Pt3Ti3ScY2 [Amm2] was studied in HSE06, where its density of states within about 0.4 eV of the Fermi level equals 0.600 states/eV per atom.
Within r2SCAN-L, the neutral V(Hf) defect in Ti2HfMgC [P4/mmm] (supercell of 30 atoms) is found to have a density of states within about 0.4 eV of the Fermi level of 0.714 states/eV per atom.